{"compound": "SnO2:V (P42/mnm, 4.17% of the Sn sublattice, [V] = 1.1×10²¹ cm⁻³)", "system": "periodically repeated neutral dopants, lattice constants fixed at the undoped r2SCAN values, no SOC", "method": "r2SCAN meta-GGA", "remark": "not checked against measurements", "calculated mean energy of the majority-spin V d level in the gap above the valence band edge [eV]": 0.86, "calculated E_min(V d, majority spin, gap) − E_VBM [eV]": 0.85, "calculated highest energy of the majority-spin V d-like gap state above the top of the valence band [eV]": 0.86, "occupation of the majority-spin V d level in the band gap [%]": 100, "share on V of the majority-spin V d level in the gap [%]": 82}
{"compound": "bare Cu(100) surface", "system": "Xe atom (bonded to Cu of the surface) of reacted XeF2 (split into Xe (on Cu) and 2 × F (on Cu)), θ = 0.99 nm⁻²", "method": "RPBE ΔSCF on r2SCAN+rVV10 geometries", "remark": "its lab check passed, but had no case like this; other products may be lower", "Xe 3d5/2 core-level binding energy relative to EF (calibrated against one experimental peak) [eV]": 670.22}
{"compound": "InAlP2 (space group P-4m2) with 12.5% of the Al atoms replaced by Mg (1.4×10²¹ cm⁻³)", "system": "ordered alloy supercell, periodic charge-neutral doping, pristine r2SCAN lattice constants, SOC not included", "method": "LAK on r2SCAN geometries", "remark": "the same calculation in HSE06 missed its lab check", "calculated ΔEg (undoped host, same hole density, jellium background) [eV]": 0.048, "optical effective mass of the undoped host with the same number of holes in a jellium background [m₀]": 0.740, "unscreened free-carrier plasma energy of the dopant-free host under p-type jellium doping to the same carrier concentration [eV]": 1.59}
{"compound": "Si dangling bond bonded to two Si atoms and one Ge atom near the SiO2/strained Si0.5Ge0.5(001) interface, Si0.5Ge0.5 at the in-plane lattice constant of Si", "system": "0.8 Å into the Si0.5Ge0.5 from interface 2, total charge 0, reaction: Si-H + H′2 → Si-H′ + HH′", "method": "RPBE", "remark": "one path at one site in one model; the same calculation in HSE06 missed its lab check", "activation energy of the forward reaction [eV]": 2.25, "backward barrier [eV]": 1.87, "EFS − EIS [eV]": 0.38}
{"compound": "Si(111) with one F on each top Si atom", "system": "etch step ClF(g) → Cl (on the site's own Si) + F (on the site's own Si), with the surface's Si-Si (the named bond) and Si-F parted, and Si-F formed (the first reaction of ClF near the Si-Si back bond of (*Si)3SiF), lateral cell area of 1.15 nm²", "method": "transition-state theory on HSE06-D3(BJ)//r2SCAN+rVV10", "remark": "r2SCAN+rVV10 missed its lab check on barriers; another bond may react more easily", "common logarithm of the reaction frequency per free site in s⁻¹ at 25 °C, gas supplied at 1 Torr": -10.4, "common logarithm of the reaction frequency per free site in s⁻¹ at 250 °C, gas supplied at 1 Torr": -4.6, "common logarithm of the reaction frequency per free site in s⁻¹ at 600 °C, gas supplied at 1 Torr": -1.3}
{"compound": "ordered Hf0.5Zr0.5O2", "space_group": "Pc", "system": "N_O–F_O complex, polar orthorhombic phase, Hf and Zr in alternate (001) planes, charge +1, spin 1/2, on the O site with 1 Hf and 2 Zr at a mean 2.11 Å and the O site with 2 Hf and 1 Zr at a mean 2.11 Å, about C1 symmetry, nucleus: Zr with 6 O at 2.03 to 2.30 Å and 1 N at 2.22 Å, 2.22 Å from the atom with the most spin", "method": "DD-PBE0 on HSE06 geometries", "remark": "this charge is never the stable one; the sign means little, as η is near 1", "CQ(⁹¹Zr) [MHz]": 16.5}
{"compound": "ZrO2 on SiO2/Si(001)", "system": "interstitial H (charge +1; 1.0 Å into the amorphous SiO2 from the Si/SiO2 interface at the channel's upper face; nearest its centre are H at 0.0 Å, O at 1.0 Å and O at 1.7 Å) in a stack", "method": "PBEsol on HSE06 geometries", "remark": "atoms' shifts narrowly missed their lab check; one small model of the interface", "O 1s ΔBE due to the defect (initial state, single atom, r = 2.5 Å from the defect centre) [eV]": 0.40, "Si 2p ΔBE due to the defect (initial state, single atom, r = 2.6 Å from the defect centre) [eV]": 0.65, "O 1s ΔBE due to the defect (initial state, single atom, r = 2.7 Å from the defect centre) [eV]": 0.39, "O 1s ΔBE due to the defect (initial state, single atom, r = 3.4 Å from the defect centre) [eV]": 0.39, "O 1s ΔBE due to the defect (initial state, single atom, r = 3.8 Å from the defect centre) [eV]": 0.29, "Si 2p ΔBE due to the defect (initial state, single atom, r = 3.8 Å from the defect centre) [eV]": 0.37}
{"compound": "a-In2O3", "system": "reaction In-O + NH3 → In-NH2 + H-O of one molecule with one In-O bond, one typical reaction site, bond length 2.16 Å, first shell of the attacked In: 6 O, of the leaving O: 4 In at 100°, 110° and 127° to the bond", "method": "rev-vdW-DF2 on r2SCAN+rVV10 geometries", "remark": "barely checked against measurements; a learned potential made the glass; other bonds change too; probably about 0.2 eV too low, to judge by coupled cluster on molecules; the search is unsure in glasses with a metal", "TS energy (relative to the isolated molecule and bare glass) [eV]": 2.99}
{"compound": "tetragonal PbTiO3", "space_group": "P4mm", "system": "Ba on Pb's site", "method": "DD-RSH-CAM", "Ba–O nearest-neighbour bond length for charge 0 [Å]": 2.72, "Ba off-site displacement, q = 0 [Å]": 0.35}
{"compound": "oxygen interstitial close to the amorphous Al2O3/amorphous SiO2 interface", "system": "within the a-SiO2 film, 0.7 Å away from interface no. 2, (1 Al, 1 Si)-coordinated at net charge +1, (1 Al, 1 Si)-coordinated at net charge -2", "method": "HISS", "remark": "one site in one model; the defect moves or rebonds away from this site; its depth differs with its charge; the same calculation in HSE06 missed its lab check", "effective correlation energy U for defect charge q = 0 [eV]": 1.58, "effective correlation energy U for defect charge q = -1 [eV]": 0.11}
{"compound": "amorphous Al2O3 film on amorphous InGaZn4O7", "system": "added W atom (bonded to 6 O at 1.77 to 2.12 Å; 2.7 Å into the amorphous InGaZn4O7 from the interface) at W on Zn's site with added H (charge +5; 1.9 Å into the amorphous InGaZn4O7 from the interface) in a stack", "method": "r2SCAN ΔSCF on HSE06 geometries", "remark": "atoms' shifts narrowly missed their lab check; one small model of the interface; includes a wider rearrangement of the stack; an unsure alignment", "W 4f7/2 core-level binding energy referenced to the a-InGaZn4O7 VBM (calibrated against one experimental line) [eV]": 33.94}
{"compound": "the gas-phase dissociative ionization e⁻ + Zr(OMe)4(PH3) → Zr(OMe)3(PH3) + OCH3⁺ (rearranged) + 2 e⁻", "method": "B2GP-PLYP-D3(BJ)//ωB97X-D3(BJ)", "remark": "not checked against measurements", "thermodynamic threshold (T = 0 K) [eV]": 12.02}
{"compound": "BAs (F-43m) with Sn on 3.12% of the B sites (1.1×10²¹ cm⁻³)", "system": "periodic array of neutral dopants, at the undoped r2SCAN lattice, no spin-orbit coupling", "method": "TASK on r2SCAN geometries", "remark": "not checked against measurements", "Fermi level position with respect to the conduction band edge (EF − Ec) [eV]": 0.281}
{"compound": "bare Ge(100), with buckled dimers (p(2×2))", "system": "surface Ge atom (bonded to 3 Ge, and to N of the adsorbate; 0.6 Å below the adsorbate-free surface's top heavy atom) beside the adsorbed product of the step Ta(NMe2)5 → Ta(NMe2)4* + NMe2*, coverage 0.78 per nm²", "method": "r2SCAN+rVV10", "remark": "the product may have lower forms", "smallest bonded Ge–Ge distance [Å]": 2.46, "length of the longest germanium–germanium bond [Å]": 2.62, "Ge(surface)-N(adsorbate) bond distance [Å]": 2.11}
{"compound": "beta-gallium oxide", "space_group": "C2/m", "system": "K_Ga center, charge -2, on the Ga site with 6 O at 1.94 to 2.07 Å, atom: O with 2 Ga at 1.76 Å and 1 K at 2.29 Å, 2.3 Å from the defect", "method": "PBEsol ΔSCF on r2SCAN geometries", "remark": "such values missed their lab check", "O 1s binding energy shift with respect to the corresponding site in the pristine bulk [eV]": -1.83, "O 1s core-level shift with respect to the site-averaged pristine bulk value [eV]": -1.72}
{"compound": "initially bare Au(100), after adsorbing 11.9 H per nm²", "system": "reaction H(g) → H(surface), 1.34 nm² cell", "method": "RPBE//r2SCAN+rVV10", "remark": "r2SCAN+rVV10 missed its lab check", "mean differential reaction energy over the range from zero to this coverage [eV]": -1.98}
{"compound": "hydroxylated HfO2(001) of the monoclinic phase, with 7.6 bridging OH groups per nm²", "system": "reaction O-AlMe(OiPr)* + H2O → O-Al(OH)(OiPr)* + CH4 (co-reactant's ligand exchange; following O-H* + AlMe2(OiPr) → O-AlMe(OiPr)* + CH4; the grafted Al is bonded to two O and one OH of the surface), periodic cell with a 1.06 nm² cross section", "method": "r2SCAN+rVV10", "remark": "not checked against measurements", "binding energy of the reactant to the surface (negative if bound) [eV]": -1.16, "energy of the separated products relative to the separated reactants [eV]": -1.62, "relative energy of the adsorbed product state before desorption (separated reactants = 0) [eV]": -1.91, "desorption energy of the gas-phase product [eV]": 0.29}
{"compound": "α-cristobalite SiO2(101) with a single-silanol density of 4.9 nm⁻²", "system": "band of the symmetric C-H stretch of CH2 bonded to C and O (the lower in wavenumber of 2 such; one mode per cell) at the reacting site after the step O-HfCl3* + glycol → O-HfCl2(OCH2CH2OH)* + HCl (earlier: HfCl4 binds at O-H and loses Cl as HCl), lateral cell size 1.6 nm²", "method": "r2SCAN+rVV10", "remark": "the product may have lower forms", "mean internuclear distance r of the bonds taking part in the stretch [Å]": 1.098, "k∥ (Cartesian, interatomic, along the bond) [eV/Å²]": 28.6}
{"compound": "zircon (ZrSiO4)", "system": "Al_Si center, charge +1, spin 1, about C2 symmetry, nucleus: O with 1 Si at 1.63 Å and 2 Zr at 2.15 to 2.28 Å, 2.78 Å from the atom with the most spin, mean of 2 alike", "method": "PBEsol on HSE06 geometries", "remark": "a lower, rearranged state exists; not a gapped ground state in this method", "¹⁷O hyperfine coupling (Axx + Ayy + Azz)/3 [MHz]": -1.09, "A_dip(¹⁷O) (A∥ = A_iso + 2A_dip) [MHz]": -3.08, "quadrupolar coupling constant χ of oxygen-17 [MHz]": -2.24, "N↑ − N↓ in the atom's Voronoi cell [electrons]": 0.039}
{"compound": "gas-phase abstraction Sc(Me-amd)Cp2 + OH → Sc(CH3NC(CH2)NCH3)Cp2 + H2O", "system": "Me-amd: N,N'-dimethylacetamidinate", "method": "transition-state theory with Eckart tunneling on PBE0-D3(BJ)//ωB97X-D3(BJ)", "remark": "not checked against measurements", "log10 k at 100 °C (high-pressure limit, k in cm³ molecule⁻¹ s⁻¹)": -12.1, "log10 k at 200 °C (high-pressure limit, k in cm³ molecule⁻¹ s⁻¹)": -12.5, "log10 k at 300 °C (high-pressure limit, k in cm³ molecule⁻¹ s⁻¹)": -12.6, "log10 k at 400 °C (high-pressure limit, k in cm³ molecule⁻¹ s⁻¹)": -12.7}
{"compound": "Ga-Zn-O in the amorphous phase (Ga:Zn at. ratio 1:5)", "system": "Zn atom (bonded to 4 O at 1.93 to 1.99 Å) (the higher in coupling of 2 such), non-defective cell, melt-quench realization 4", "method": "r2SCAN with semicore states", "remark": "such values missed their lab check; a learned potential made the glass", "zinc-67 quadrupolar coupling C_Q [MHz]": 23.5}
{"compound": "CdSe", "space_group": "P63mc", "system": "Li on Cd's site at the I2 stacking fault on (0001), charge -1", "method": "r2SCAN (VASP)", "remark": "not checked against measurements; uncertain by about 0.01 eV from the potential step across the fault", "dopant segregation energy at the site closest to the fault plane, taken from the side of the polar fault with the lower dopant energy, negative values meaning segregation is favored [eV]": 0.021, "minimum segregation energy over sites near the planar fault, for the side of the polar fault on which the defect has the lower energy, negative if bound to the fault [eV]": 0.003}
{"compound": "a-InGaZnO4 (low density, 5.53 g/cc)", "system": "H on metal at an O vacancy holding one H (charge -1; with two electrons trapped on metals)", "method": "r2SCAN meta-GGA", "remark": "such values missed their lab check, which had only other elements; a learned potential made the glass; some sites may ionize in a larger cell; some sites aren't minima in HSE06; some sites include a lasting rearrangement of the glass; most sites are probably less stable than at charge +1", "site-averaged ²H NMR quadrupolar coupling magnitude C_Q (29 sites) [MHz]": 0.063, "lower end of the range of ²H C_Q magnitudes at 29 sites [MHz]": 0.023, "upper end of the range of ²H C_Q magnitudes at 29 sites [MHz]": 0.090, "spread (1 s.d.) in the absolute value of the nuclear quadrupole coupling constant C_Q of ²H among 29 sites [MHz]": 0.017, "mean abs(C_Q) of ²H over 6 sites coordinated by 1 Ga [MHz]": 0.073}
{"compound": "C dangling bond (backed by three C, a C on a Si site of the top layer) with added SH near the interface of SiO2 on the polar faces of 4H-SiC (model 4)", "system": "distance from interface 1 1.1 Å, within 4H-SiC, (0001) Si-face in contact with SiO2", "method": "HSE06 hybrid DFT", "remark": "one site in one model; its depth differs with its charge", "M_tot (spin) for charge state +1 [Bohr magnetons]": 1, "maximum on-site spin moment from Hirshfeld partitioning, on S, charge state +1 [Bohr magnetons]": 0.66}